Formula & Method & Shortest nearest-neighbour distance across the interface [Å] & Interface dipole (ID) [eV] \\
\hline
orthorhombic Mo$_2$C (010) on top of olivine-type Ca$_2$GeO$_4$ (100) & r2SCAN+rVV10 & 2.14 & 3.27 \\
Fm-3m LaTe(100) on Cc Ga2Se3(010) & r2SCAN+rVV10 & 2.96 & -1.45 \\